First-principles data

dried a-SiO₂ substrate with strained Si exposed at the surface and free OH at 1.4 groups/nm², reaction Ru(tmm)(CO)3 → Ru(tmm)(CO)2* + CO (Ru(tmm)(CO)3 = tricarbonyl(trimethylenemethane)ruthenium), 1.45 nm² cell, gas at 10 Pa by transition-state theory on ωB97M-V//r²SCAN+rVV10 (remark: r2SCAN+rVV10 missed its lab check on sticking probabilities; a lower path may exist; one patch of a glass that a learned potential made; the slab has a lower form; with estimated vibrations) -> log10 of the net rate per site in s⁻¹ at 150 °C, ignoring competing reactions -13.2, log10 of the net rate per site in s⁻¹ at 250 °C, ignoring competing reactions -10.9, log10 of the net rate per site in s⁻¹ at 350 °C, ignoring competing reactions -9.3, log10 of the net rate per site in s⁻¹ at 450 °C, ignoring competing reactions -8.1
amorphous Si3N4 with 4.3 NH2 and 4.3 NH per nm², reaction AsH3 → AsH2* + H* (with the H going to the surface's N, opening one of the surface's Si-N bonds), 1.16 nm² cell, gas at 10 Pa by transition-state theory on rev-vdW-DF2//r²SCAN+rVV10 (remark: this method missed its lab check on sticking probabilities; its edge-sharing tetrahedra may be unusually reactive; one patch of a glass that a learned potential made; the product can fall back, so it assumes a further step that takes 1 s; the slab has a lower form) -> log10 of the net rate per site in s⁻¹ at 150 °C, ignoring competing reactions -12.3, log10 of the net rate per site in s⁻¹ at 250 °C, ignoring competing reactions -12.1, log10 of the net rate per site in s⁻¹ at 350 °C, ignoring competing reactions -12.0, log10 of the net rate per site in s⁻¹ at 450 °C, ignoring competing reactions -11.9
clean Ru(0001) surface, reaction MoCl5 → MoCl4* + Cl* at a full inhibitor layer of ethanol (bound by EtOH → C2H5O* + ½ H2; 5.7 per nm²), less one molecule per cell,, 1.57 nm² cell, gas at 10 Pa by transition-state theory on rev-vdW-DF2//r²SCAN+rVV10 (remark: not checked against measurements; an unconfirmed saddle; the inhibitors move aside, over an unknown barrier; the product can fall back, so it assumes a further step that takes 1 s; with estimated vibrations) -> log10 of the net rate per site in s⁻¹ at 250 °C, ignoring competing reactions -5.0, log10 of the net rate per site in s⁻¹ at 400 °C, ignoring competing reactions -3.8, log10 of the net rate per site in s⁻¹ at 550 °C, ignoring competing reactions -3.0